| Crystal | Symmetry | Theory | Result |
|---|---|---|---|
| rhombohedral InMgBi₂O₆ | R3, No. 146 | r²SCAN | hole mass (in the ab plane) 4.0 m_e; hole mass (along c) 3.3 m_e |
| tetragonal Sc₄SiSe₃ | I4/mmm, No. 139 | HSE06 | calculated band gap 0.00 eV |
| elpasolite Cs2NaYF6 | Fm-3m | r2SCAN + SOC | valence spin splitting 0.00 meV; valence spin splitting coefficient α 0.00 eV Å; conduction spin splitting 0.00 meV; conduction spin splitting coefficient α 0.00 eV Å |
| monoclinic Ni₂Zr₃Y₂ | C2/m, No. 12 | r²SCAN | colour CIELAB (L*) 79; colour CIELAB (a*) 0.00; colour CIELAB (b*) 2; colour CIELAB (C*) 2 |
| orthorhombic Rh₅La₂Ge₄ | Fmmm, No. 69 | r²SCAN | mean interband ε2 from 800 to 2500 nm 34 |
| orthorhombic C₈H₁₆CuIN₂ | C222₁, No. 20 | r2SCAN+rVV10 | volume 9.7 Å³ per atom |
| tetragonal SnIn₂Sc | P4/mmm, No. 123 | r²SCAN | bulk modulus 65 GPa |
| Ni5Pt4 | I4/mmm | r²SCAN | magnetisation 0.57 T; spin polarisation at Fermi level -65 % |
| monoclinic AgK₅I₆ | C2/m, No. 12 | r2SCAN+rVV10 | volume 39.9 Å³ per atom |
| orthorhombic BiSr₂Te | Cmcm, No. 63 | r2SCAN+rVV10 | formation energy -1.43 eV per atom |
| orthorhombic CuIr₂La₂ | Immm, No. 71 | r²SCAN | interband ε2 (3 eV) 17; interband ε2 (5 eV) 9.2 |
| trigonal SnCaGe | P3m1, No. 156 | r²SCAN | states at the Fermi level 0.078 per eV per atom |
| PuSn2F8 | C2/m | r2SCAN+rVV10 | magnetisation 0.26 T |
| V3Si2 | P4/mbm | r²SCAN | magnetisation 0.14 T; spin polarisation at Fermi level 42 % |
| Ba4Ca5 | I4/mmm | r²SCAN | mean Bader charge (Ba) 0.53 e; mean Bader charge (Ca) -0.43 e |
| orthorhombic RhMoP | Pnma, No. 62 | r²SCAN | field gradient Vzz (Mo) -11.8 ×10²¹ V/m²; field gradient's asymmetry (Mo) 0.48; quadrupole coupling size (Mo) 6.28 MHz; highest NQR line (Mo) 1.81 MHz; field gradient Vzz (Rh) -2.71 ×10²¹ V/m²; field gradient's asymmetry (Rh) 0.34 |